First-principles data

Compound  Space group  System  observed  Method  Result
orthorhombic BeSiN2  #29  -  BeSiN2 (wurtzite, P63mc): density 3.24 g/cm³ (X-ray density)  r2SCAN+rVV10  density 3.26 g/cm³; energy above the convex hull of competing phases -149 meV atom⁻¹; cohesive energy E_c 6.03 eV per atom
B1 LiF  -  -  density 2601 kg/m³ (298 K), cohesive energy 4.26 eV per atom (NaCl structure)  DFT-r2SCAN  density 2.71 g/cm³; energy above the convex hull of competing phases -764 meV atom⁻¹; cohesive energy E_c 4.40 eV per atom
tetragonal B2AsP  #115  -  -  DFT-r2SCAN  density 4.19 g/cm³; energy above the convex hull of competing phases 29 meV atom⁻¹; cohesive energy E_c 4.94 eV per atom
orthorhombic Ta5W4B2  #65  non-spin-polarized  -  DFT-r2SCAN  density 17.01 g/cm³; cohesive energy E_c 7.99 eV per atom; Fermi-level density of states 0.433 per eV per atom